DFT results

## ordered Cd0.75Zn0.25Te0.25S0.25Se0.5 [Pm], superlattice with a 3 + 3 repeat
GGA-PBEsol results
average bond length from Te to its 4 closest atoms: 2.709 Å